{"formula": "amorphous multicomponent oxide with In, Ga and Zn cations in a mole ratio of 1:4:1", "case": "48 Ga atoms, defect-free, quenched sample 5", "xc": "r2SCAN meta-GGA", "remark": "such values missed their lab check; a learned potential made the glass", "absolute gallium-71 quadrupolar coupling C_Q averaged over all gallium atoms [MHz]": 15.8, "mean absolute value of C_Q (eQV_zz/h) for ⁷¹Ga in the 30 GaO4 units [MHz]": 16.2, "mean absolute value of C_Q (eQV_zz/h) for ⁷¹Ga in the 17 GaO5 units [MHz]": 15.4}